{"formula": "Ni12MgSi3", "sg": "P4/mmm", "xc": "r2SCAN", "formation enthalpy [eV atom⁻¹]": -0.3}